Simulation summary

When Ba3P2S8 in R-3m, rhombohedral is calculated with r2SCAN+rVV10, the total magnetic moment per atom is 0.0 μB/atom.
When KAg3O2 in Ibam, orthorhombic is calculated with DFT-r2SCAN, the total magnetic moment per atom is 0.0 μB/atom.